{"compound": "(101)-oriented alpha-cristobalite SiO2 with 4.9 Q3 Si-OH surface sites per nm²", "system": "band of the Si-O stretch of OH bonded to Si (mixed with the wag of CH2 bonded to C and Ru; motion of the slab's own bonds; the higher in wavenumber of 2 such; one mode per cell) at the reacting site after the step O-H* + Ru(EtCp)(dmpd) → O-Ru(dmpd)* + EtCpH (dmpd = 2,4-dimethylpentadienyl), lateral cell size 1.6 nm²", "method": "r2SCAN+rVV10", "remark": "not checked against measurements; the product may have lower forms", "infrared intensity (per cell, field normal to the surface) [km/mol]": 6.8}